| crystal | case | method | remark | result |
|---|---|---|---|---|
| the first intermediate in the aqueous cleavage of the Si-N bond of Si(NH2)(OH)2-NH2 (a cluster model of silicon nitride) by HF with H3O⁺ | 3 further explicit waters, etchant at 1 mol/L, its parts already together, associative path; at this point: adduct | B3LYP-D4/C-PCM | - | internuclear distance of the scissile Si–N bond to the leaving group 1.943 Å |
| corundum-type Ga₂O₃ | point defect Si_Ga, charge +1, no free-carrier scattering, 1e20 defects/cm³, averaged over directions | PBEsol (partly with r2SCAN force constants) + T-matrix and Boltzmann transport | the same calculation in r2SCAN missed its lab check on dopants that give free carriers; the defect's scattering is probably a little low | phonon thermal conductivity kph at room temperature for a Casimir length of 20 nm 5.43 W/m-K; phonon thermal conductivity kph at room temperature for a Casimir length of 100 nm 8.31 W/m-K; phonon thermal conductivity kph at room temperature for a Casimir length of 1000 nm 12.2 W/m-K |
| a-SiO₂ slab with 4.1 surface OH per nm² | H2O adsorbed on a full inhibitor layer of ethanol (bound by EtOH + OH* → C2H5O* + H2O; 3.4 per nm²), 1.45 nm² cell, gas at 10 Pa | transition-state theory on ωB97M-V//r2SCAN+rVV10 | r2SCAN+rVV10 missed its lab check on layers' densities and losses; one patch of a glass that a learned potential made; the slab has a lower form | log10 of the equilibrium fractional coverage by the intact molecule at 250 °C, ignoring reactions -7.5 |
| substitutional N at the O site in amorphous InGaZnO₄ | at an O site originally bonded to Ga at 1.84 Å, Zn at 1.96 Å, In at 2.19 Å | r2SCAN meta-GGA | a learned potential made the glass; not checked against measurements, and a related check on crystals missed; one site in one model; includes a lasting rearrangement of the glass | (−1/+1) transition level above the valence band 0.84 eV |
| a free-standing (10-10) film of 6 cation layers cut from wurtzite (P63mc) GaN | 2×1 cell, with 3 H2O taken up on each face per 33 Å² cell | one-shot HSE06 on r2SCAN+rVV10 orbitals and geometries | not checked against measurements | energy with respect to bulk wurtzite (P63mc) and gas-phase H₂O at 0 K -134.8 meV per cation |
| bare InP(110) surface | reaction Ga (adatom) + In (top layer) → Ga (top layer) + In (adatom) (an adatom's exchange into the top layer), 1.47 nm² cell | rev-vdW-DF2//r2SCAN+rVV10 | not checked against measurements | reaction energy (ΔE_rxn) -0.43 eV; ΔEr to the product at the lowest-energy site found -0.51 eV |
| gaseous RhF6⁺ | singlet, in loosely held pieces, cation of: rhodium hexafluoride | ωB97X-D3(BJ) | - | zero point energy (ZPE) 0.357 eV; minimum harmonic frequency ω_min 42 cm⁻¹; harmonic wavenumber of the highest-frequency mode 1081 cm⁻¹ |
| amorphous Si3N4 with 4.3 NH2 and 4.3 NH per nm² | tricarbonyl(1,3-cyclohexadiene)ruthenium adsorbed on a full inhibitor layer of acetic acid (bound by AcOH + NH2* → C2H3O2* + NH3; 4.3 per nm²), less one molecule per cell,, 1.16 nm² cell | r2SCAN+rVV10 | one patch of a glass that a learned potential made; the slab has a lower form | smallest separation between an H atom of the molecule and an O atom of an inhibitor 2.44 Å; vertical distance of the precursor's Ru above the undisturbed layer's highest heavy atom 0.9 Å; q_Bader of the adsorbed molecule -0.01 e |